formula & symmetry & functional & result & measured \\
\hline
molybdenum & - & DFT-PBEsol & lattice parameter a 3.128 Å & a = 3.147 Å (bcc, 293 K) \\
Sc2CSe & R-3m & DFT-PBE & lattice parameter a 3.503 Å; lattice parameter c 18.45 Å; density 4.597 g cm⁻³; average distance from each atom to its closest neighbor 2.456 Å; smallest interatomic separation 2.357 Å & - \\